DFT results

Crystal & Symmetry & Method & Result \\
\hline
C7H8BBrO3 & P-1 & r²SCAN+rVV10 & electron mass (at 6° from a) 2.5 m_e; electron mass (at 4° from the normal to the ac plane) 8.4 m_e; electron mass (at 24° from the normal to the ab plane) 23 m_e \\
Ag3OF2 & C2/m & r2SCAN & electron mass (at 5° from [101]) 0.59 m_e; electron mass (at 4° from [10−1]) 1.3 m_e; electron mass (along b) 1.8 m_e \\
monoclinic C$_{9}$H$_{10}$N$_{2}$OS & P2$_{1}$, no. 4 & r²SCAN+rVV10 & electron mass (along b) 1.4 m_e; electron mass (at 5° from a) 11 m_e \\
hexagonal CsZnBe$_{3}$F$_{9}$ & P$\bar{6}$c2, no. 188 & r2SCAN & electron mass (in the ab plane) 0.64 m_e; electron mass (along c) 0.57 m_e \\
monoclinic Li$_{4}$ZnSeO$_{6}$ & C2, no. 5 & r2SCAN & electron mass (at 2° from [101]) 0.57 m_e; electron mass (along b) 0.71 m_e; electron mass (at 2° from [10−1]) 0.95 m_e \\
monoclinic Hg$_{2}$CrF$_{8}$ & C2/m, no. 12 & r²SCAN+U+rVV10 & electron mass (along b) 12 m_e; electron mass (at 17° from [10−1]) 16 m_e; electron mass (at 21° from [101]) 39 m_e \\
triclinic RbSnSeS$_{2}$ & P$\bar{1}$, no. 2 & r²SCAN+rVV10 & electron mass (at 14° from c) 0.31 m_e; electron mass (at 22° from [110]) 1.1 m_e; electron mass (at 12° from [1−10]) 1.5 m_e \\
orthorhombic iron orthovanadate & Cmcm, no. 63 & r²SCAN+U & electron mass (along a) 2.0 m_e; electron mass (along b) 3.4 m_e; electron mass (along c) 5.2 m_e \\